DFT results

We ran DFT (r2SCAN) on the barium strontium tin oxide Ba₃SrSn₄O₁₂ (Pmmm) and found that its average Bader volume per Ba atom is 21.6 Å³, its average Bader volume per Sr atom is 16.9 Å³, its average Bader volume per Sn atom is 9.4 Å³ and its average Bader volume per O atom is 13.3 Å³.
We ran DFT (r2SCAN) on the gadolinium aluminum carbide GdAl₃C₃ (P6₃/mmc) and found that its average Bader volume per Gd atom is 14.9 Å³, its average Bader volume per Al atom is 4.5 Å³ and its average Bader volume per C atom is 20.1 Å³.
When the Ca-Ag-Ga compound CaAg₃Ga₂ (Cmmm) is calculated with DFT (r2SCAN), the average Bader volume per Ca atom is 14.7 Å³, the average Bader volume per Ag atom is 21.3 Å³ and the average Bader volume per Ga atom is 19.2 Å³.
We ran r2SCAN+rVV10 on Cs4Re6Se13 (C2/c) and found that its average Bader volume per Cs atom is 37.2 Å³, its average Bader volume per Re atom is 14.4 Å³ and its average Bader volume per Se atom is 31.1 Å³.